Computed values

We ran DFT-HSE06 on a threefold-coordinated N with a dangling bond (bonded to two Si and one Ga) near Si3N4/Al0.25Ga0.75N interfaces on polar Al0.25Ga0.75N faces (1.1 Å into the amorphous Si3N4 from interface 1, the metal face, (0001), of Al0.25Ga0.75N against Si3N4, total charge +1, reaction: N-H + H on an anion → bare N + H2) (remark: one path at one site in one model; the H2 is bound to the site; not checked against measurements) and found that its energy of the initial state relative to the neutral dangling bond alone, H2 in the gas and a hole at the valence edge of Al0.25Ga0.75N is -3.67 eV.